Computed values

Si(100)-(2×1) with one H on each dimer atom and adsorbed ZrCl₄, non-dissociative adsorption, θ = 0.85 nm⁻² by r2SCAN+rVV10 → min. d(Zr–H), adsorbate Zr to surface H 2.34 Å, largest change in zirconium-chlorine bond length on adsorption 0.019 Å